Computed values

strontium vanadium oxide Sr$_3$V$_2$O$_6$ (P$\bar{1}$) | r²SCAN+U | ΔE$_f$ -2.89 eV per atom